Calculated properties

When the strontium palladium phosphide SrPdP in P6₃/mmc, hexagonal (pair: P Pd) is calculated with a learned potential, the lowest energy to swap two atoms with a machine-learned force field (MLFF-optimized cells, not reoptimized by DFT) is 1.34 eV and the ΔE of the lowest-energy other atomic arrangement vs. the reference crystal by machine-learning force field (minimal cells, or any cell if clearly more stable than the reference, MLFF-relaxed and not DFT-relaxed) is 2 meV atom⁻¹. When LiCuAl₂ intermetallic in Fm3̄m, cubic (pair: Al Li) is calculated with a learned potential, the lowest energy to swap two atoms with a machine-learned force field (MLFF-optimized cells, not reoptimized by DFT) is 0.84 eV and the ΔE of the lowest-energy other atomic arrangement vs. the reference crystal by machine-learning force field (minimal cells, or any cell if clearly more stable than the reference, MLFF-relaxed and not DFT-relaxed) is 89 meV atom⁻¹.